Calculated properties

Compound  System  Method  ZPE [eV]
gaseous GaMe(OSiMe3)⁺  singlet, cation of: methyl(trimethylsiloxo)gallium  ωB97X-D3(BJ)  4.148
gaseous Hf(NHMe)4⁺  doublet, cation of: tetrakis(methylamido)hafnium  ωB97X-D3(BJ)  5.840
gaseous Co(MeCp)(CO)2⁻  doublet, anion of: dicarbonyl(methylcyclopentadienyl)cobalt  ωB97X-D3(BJ)  3.402
gaseous HfCpF3  name: (cyclopentadienyl)trifluorohafnium  ωB97X-D3(BJ)  2.479